When Cr_i in ordered Hf0.5Zr0.5O2 (P-1) (atomically ordered alloy) is calculated with r2SCAN with HSE06 band edges (remark: a lower state may be missing; less sure for a partly filled d or f shell; a charge may not be stable; the host's gap may be too narrow), the (+/0) charge transition level above the VBM is 4.81 eV, the (+/0) charge transition level below the CBM is 0.57 eV, the (0/-) charge transition level above the VBM is 4.91 eV and the (0/-) charge transition level below the CBM is 0.47 eV.

When a PKA on the Te sublattice of antimony telluride (tetradymite structure, recoil atom with 6 Sb bonds, 140-atom supercell at 0 K, r2SCAN+rVV10 equilibrium lattice, kicked along [-0.35 1 -0.65 0.03], 36° off the nearest bond, line of flight 0.9 Å from the Te atom 4.2 Å ahead, one trajectory, recoil energy 10.9 eV) is calculated with r2SCAN meta-GGA (remark: not checked against measurements), the stored energy of the relaxed damage is 1.11 eV.

We ran PBEsol on r2SCAN geometries on scandium diffusion by exchange with a vacancy in orthorhombic titanium disilicide (Fddd) (substitutional on the Ti site, paired with a Ti vacancy, a < b < c setting, chemical potentials limited by the elemental phases or spontaneous vacancy formation, competing compounds neglected) (remark: the same calculation in r2SCAN missed its lab check; an upper bound; diffusion in real samples may be far faster) and found that its activation energy of diffusion with equilibrium vacancies, Ti-rich is 8.00 eV and its activation energy of diffusion with equilibrium vacancies, Si-rich is 5.99 eV.

We ran DD-PBE0 on HSE06 geometries on Ti on Hf's site next to interstitial N in monoclinic HfO2 (P21/c) (charge +2, spin 1/2, about C1 symmetry, nucleus: Ti with 7 O at 1.88 to 2.22 Å and 1 N at 2.59 Å, part of the defect, 2.59 Å from the atom with the most spin) (remark: transition-metal guests' couplings missed their lab check) and found that its A_iso(⁴⁷Ti) is -2.60 MHz and its ⁴⁷Ti anisotropic hyperfine coupling b (A∥ = a + 2b) is -0.38 MHz.

When a nearest-neighbor Li_Ga–Cl_O pair in monoclinic gallium oxide (charge +1, spin 1, on the Ga site with 4 O at a mean 1.84 Å and the O site with 3 Ga at a mean 1.91 Å, about Cs symmetry, nucleus: O with 3 Ga at 1.86 to 2.04 Å, 2.4 Å from the atom with the most spin, mean of 2 alike) is calculated with PBEsol on HSE06 geometries, the ¹⁷O isotropic hyperfine coupling constant is -16.3 MHz, the electron–nuclear dipolar coupling constant T for ¹⁷O (A∥ = A_iso + 2T) is -18.9 MHz, the electric quadrupole interaction constant eQV_zz/h of O-17 is 1.47 MHz and the Voronoi spin population of the atom is 0.234 electrons.

When B_In in zinc-blende indium arsenide (F-43m) (charge-neutral) is calculated with PBEsol (partly with r2SCAN force constants) + T-matrix (remark: not checked against measurements; the host's gap nearly or wholly closes in this functional), the lowest phonon scattering resonance frequency (sharp or broad) from phase-shift analysis is 2.5 THz.

We ran LAK on r2SCAN geometries on an In atom (neighbours O at 2.11, 2.14, 2.14, 2.19 and 2.35 Å; nearest metal In at 3.09 Å; 2.5 Å from the defect) at an O vacancy holding one H (charge 0; as H on metal; the missing O was bonded to 4 In; nearest metals In at 2.4 Å, In at 2.5 Å, In at 2.5 Å, In at 2.5 Å and In at 2.6 Å) in amorphous In2O3 (remark: a learned potential made the glass; it may ionize in a larger cell; this form is never the stable one in HSE06) and found that its l = 0 component of the spin population in the atom's PAW augmentation sphere is 0.016 electrons, its p-projected spin density integrated over the atomic PAW sphere is 0.021 electrons and its d contribution to the atomic spin moment inside the PAW sphere is 0.010 electrons.

When GaN with 33.3% cation-site Lu doping in the layered-hexagonal (h-BN-type) phase, layers held planar (wz (0001) in-plane lattice, ε∥ = -3%, 1 SQS, Ga32Lu16N48) is calculated with HSE06 on r2SCAN+rVV10 geometries (remark: this method missed its lab check), the calculated band gap (counting any defect levels) is 2.28 eV.